First-principles data

Crystal; Symmetry; Case; Method; Remark; Result
NaBiO2; C2/c; -; r²SCAN; without LO-TO splitting; highest Γ-point phonon frequency 495 cm⁻¹
ScGa₂AlO₆; R3; -; PW91; -; me* 0.34 m0
HfPtSi; F4̄3m; uniaxial [001] strain of +3%, laterally clamped; PBE; -; "average nearest-neighbor distance 2.671 angstrom; shortest center-to-vertex distance in the Si coordination polyhedron 2.671 angstrom; d_max from Si to its first coordination shell 2.671 angstrom"
ordered Cd₀.₅Hg₀.₅S; P3m1; -; r²SCAN; -; lowest ω_opt(Γ) (< 0 if imaginary) 29.44 cm⁻¹